Within TPSSh, zinc-blende SiGe (+1.2% biaxial strain in the (110) plane) is found to have a calculated minimum direct band gap of 2.374 eV, an energy relative to the unstrained structure of -0.575 meV atom⁻¹ and a direction-averaged in-plane stress σip (positive for tension) of 2.349 GPa.
Within PBEsol, PdAlTe4 (space group C2/m) (-0.8% biaxial strain in the (001) plane) is found to have a calculated energy gap of 0.00 eV.
Li2SOH2 (space group Pmn2_1) was studied in LDA, where its directional harmonic mean hole mass ⟨1/mh*⟩⁻¹ equals 0.830 m₀.
Within PBEsol0, LaInO3 (space group P6_3/mmc) (at 8 GPa) is found to have a calculated minimum direct band gap of 4.849 eV.